(11-20)-oriented CdMgSSe surface (R3m, rhombohedral), slab thickness = 8.3 Å / DFT-r2SCAN (remark: doubtful: it includes the strain energy of another functional's geometry) / surface formation energy: 0.46 J/m²
mercury zinc telluride Hg2ZnTe3 (Imm2, orthorhombic) / DFT-PBE / a-axis length: 4.585 angstrom / length of lattice vector b: 13.76 angstrom / unit cell dimension c: 6.510 angstrom / density: 6.869 g/cm³ / ⟨d_NN⟩: 2.748 angstrom / shortest interatomic distance d_min: 2.677 angstrom
CdHgS2 (P-4m2) / DFT-PBEsol / Debye temperature derived from elastic moduli: 187.0 K
HfTiO4 (P2/c), (001) surface, 10.1 Å film / DFT-r2SCAN / ionization potential: 6.26 eV
HgZnTe2 (P3m1), neutral Hg-on-Te antisite (next to 3 Hg and 1 Zn), 36-atom cell, from the pure elements / PET-OMAD-S (machine-learned potential) / E_form: 1.43 eV
Na6S2O8FCl (Fm-3m), neutral Cl-on-S antisite, 36-atom cell / PBE+D3 / calculated widest gap in the density of states around E_F: 3.152 eV / calculated electronic gap between occupied and empty levels: 0.601 eV
CuAl3 intermetallic (Pm-3m, cubic), (1 1 1) surface, slab thickness = 9.0 Å / DFT-PBEsol / surface formation energy: 0.89 J/m²
ordered In0.5Al1.5O3 (R3, rhombohedral), Pb substituting for Al (site 3 of 3), 1/12 substitution / PET-OMat-S (machine-learned potential) / ΔE_sub: 7.83 eV
(0001)-oriented nickel(III) oxide surface (R-3c, rhombohedral), slab thickness = 6.6 Å / DFT-r2SCAN (remark: doubtful: it includes the strain energy of another functional's geometry) / surface formation energy: 1.19 J/m²
TiNbO4 (I-4m2) / DFT-PBEsol / ΔE_f: -2.88 eV per atom
Mo2SSe3 (C2/m), sheet, 2 layers / PBE+D3(BJ) / ionization potential: 4.84 eV
AuSn4 intermetallic (C2/c, monoclinic), neutral Au vacancy defect, supercell size: 30 atoms, chemical potential limit: Au-rich / DFT-r2SCAN / E_form: 0.94 eV
Be6Te5S (Cm, monoclinic) / DFT-PBEsol / static ε_r: 8.6
ordered Hf0.5Zr0.5 (P-6m2, hexagonal) / DFT-PBE / mean density of states in a window of roughly ±0.2 eV centred on E_F: 0.895 states/eV per atom / ⟨v_F⟩: 3.324 10⁵ m/s
Si3GeAs4O2 (P1, triclinic) / DFT-PBEsol / ΔE_f: -0.62 eV per atom
ordered Ga0.75Al0.25Sb (Cm, monoclinic), Pb substituting for Al (site 1 of 2), 1/4 substitution / DFT-PBEsol / a-axis length: 14.27 angstrom / length of lattice vector b: 8.740 angstrom / unit cell dimension c: 10.36 angstrom / average of the 4 shortest interatomic distances from the doping site: 2.924 angstrom / relative change in mean atomic volume: 2.369 %
(10-10)-oriented stage-1 LiC6 surface, slab thickness = 3.7 Å / DFT-PBEsol / surface formation energy: 3.86 J/m²
Ta3Ga2 intermetallic (P4/mbm, tetragonal), (1 0 0) surface, slab thickness = 3.4 Å / DFT-PBEsol / work function: 4.50 eV
LiOH, neutral Li vacancy in a sheet, 24-atom cell / DFT-r2SCAN / work function: 5.18 eV
(1 1 0)-oriented GeSi2 surface (C2/m, monoclinic), H-passivated thin film, t = 11.1 Å / DFT-PBEsol / centre-to-centre vertical distance between the film's highest and lowest atoms other than hydrogen: 10.56 angstrom / shortest distance between non-H atoms: 2.339 angstrom
(0 1 0)-oriented La4S5O surface (Cm, monoclinic), slab thickness = 8.6 Å / DFT-PBE / ionization potential: 4.46 eV
bcc iron (Im-3m, cubic), neutral H interstitial defect, periodic cell with 32 atoms / DFT-PBEsol / mean density of states in a window of roughly ±0.4 eV centred on E_F: 0.892 states/eV per atom / spin polarization P close to the Fermi level: 32.87 % / net μ_spin per cell: 67.86 μB / highest spin magnetic moment among all atomic sites: 2.166 μB
strontium cobalt arsenide SrCo2As2 (I4/mmm, tetragonal), (1 0 1) surface, slab thickness = 3.8 Å / RPBE / highest spin magnetic moment among all atomic sites: 0.890 μB
Ga3AlB2AsSb5 (Cm, monoclinic) / DFT (LDA) / density: 5.610 g/cm³ / ⟨d_NN⟩: 2.357 angstrom / a-axis length: 20.92 angstrom / length of lattice vector b: 4.012 angstrom / unit cell dimension c: 7.030 angstrom / angle between the a and c axes of the conventional cell: 109.2 deg
(11-20)-oriented CuPt-ordered GaP0.5As0.5 surface, slab thickness = 3.9 Å / DFT (LDA) / CBM depth below vacuum: 3.84 eV
CsSnI2Br perovskite (P4/mmm, tetragonal) / DFT-PBEsol (remark: doubtful: the cell and its end members may not have kept one structure) / energy of mixing ΔE_mix (reference states: CsSnI3 and CsSnBr3, both in space group Pm-3m): 2.825 meV atom⁻¹
In4NP2As (R3m, rhombohedral), neutral antisite P on the N sublattice, periodic cell with 32 atoms / DFT-PBE / mean outward relaxation of the nearest neighbours around the defect: 0.232 angstrom / max. displacement of host atoms: 0.238 angstrom
ordered TaW0.5Mo0.5 (Immm, orthorhombic) / DFT-PBEsol / minimum optical phonon frequency ω_min at the Γ point (imaginary modes negative): 147.0 1/cm
CuGaS2 (Pmn21) / DFT-r2SCAN / a-axis length: 3.779 angstrom / length of lattice vector b: 7.499 angstrom / unit cell dimension c: 5.305 angstrom
scandium oxysulfide (P63/mmc, hexagonal), neutral O vacancy defect, 30-atom supercell, elemental reference states / DFT-PBE (remark: doubtful: it includes the strain energy of another functional's geometry) / E_form: 5.74 eV
NiCuAl3 intermetallic (P3m1, trigonal), (11-20) surface, slab thickness = 8.1 Å / DFT (LDA) / mean density of states in a window of roughly ±0.2 eV centred on E_F: 0.326 states/eV per atom
3C-silicon carbide, neutral H interstitial defect, supercell size: 54 atoms, chemical potential limit: C-rich / MACE-MPA-0 (machine-learned potential) / E_form: 1.83 eV